Simulation summary

According to r2SCAN+rVV10, a single Rh adatom on Ta(100) has a nearest-neighbour distance to Ta at the preferred adsorption site of 2.62 Å, an adsorption height at the most stable site, measured from the clean surface's topmost atom of 1.45 Å, a Bader charge in the ground-state adsorption site of -1.17 e and an absolute Hirshfeld spin moment of the adatom at its most stable site of 0.00 Bohr magnetons.